[PBEsol] Lu2BiSbO6 (R3): mean electronic relative permittivity = 5.090, long-wavelength refractive index (mean over directions) = 2.256, birefringence (extraordinary less ordinary index) = -0.053
[PET-OMat-S (machine-learned potential)] Sc₂RuPd (Fm-3m, No. 225): formation energy = -0.75 eV per atom
[PBEsol] Zn₅S₂Se₃ (Imm2, No. 44), +2.4% uniaxial strain along [010]: lowest optical phonon at the zone centre (negative if imaginary) = 56.77 cm⁻¹, mean electronic relative permittivity = 6.904, long-wavelength refractive index (mean over directions) = 2.627
[PET-OMat-S (machine-learned potential)] Y2Co2CSi2 (C2/m), at 1.5 GPa (remark: without LO-TO splitting): highest zone-center phonon = 865 cm⁻¹
[HISS+SOC] Cd₄SSe₃ (P3m1, No. 156): calculated smallest direct gap = 1.857 eV
[PBEsol] B1 calcium monotelluride: highest zone-centre vibration of the computed cell = 172.3 cm⁻¹
[HISS] LaOsH₆ (R-3m, No. 166) (remark: doubtful: the result may have an error that comes from the set-up or the analysis): largest spin moment on one atom = 0.461 μB
[r2SCAN] Cs₂P₂SO₅ (Imm2, No. 44), -2% biaxial strain in the (001) plane: volume = 23.2 Å³ per atom
[LDA] PbClI (P3m1, No. 156): volume = 33.6 Å³ per atom
[WC] YCuIn₅ (P4/mmm, No. 123): density of states within about 0.2 eV of the Fermi level = 0.436 states/eV per atom
[PBEsol] Cs₄HFBr₂ (P2/m, No. 10): elastic Debye temperature = 126.7 K
[LDA] Fe₂CoSn (F-43m, No. 216): density of states within about 0.2 eV of the Fermi level = 0.809 states/eV per atom, mean Fermi velocity = 3.203 10⁵ m/s, spin polarisation near the Fermi level = -42.25 %, largest spin moment on one atom = 2.831 μB